Simulation summary

With G0W0@r2SCAN, we obtain for calcite-type aluminum orthoborate a smallest vertical gap minus band gap by single-shot GW including spin-orbit effects of 0.13 eV.